DFT results

PbBr$_2$ in P$\bar{6}$2m | r²SCAN | net spin moment 0.00 μB per atom
Cs$_2$Au$_3$TlAs$_2$ in R$\bar{3}$m | r2SCAN+rVV10 | net spin moment 0.00 μB per atom